DFT results

compound  space group  method  hyperbolic bandwidth [eV]  mean imaginary part of the interband dielectric function from 800 to 2500 nm
orthorhombic Y₂CoRhAl₄ intermetallic  Amm2  r2SCAN  0.00  31
tetragonal ScZnSn₂ intermetallic  P4/mmm  r2SCAN  0.00  48
Mg5Ag6Al  Immm  r2SCAN  0.00  18
Nb2CoPd  P4/mmm  r2SCAN  0.00  46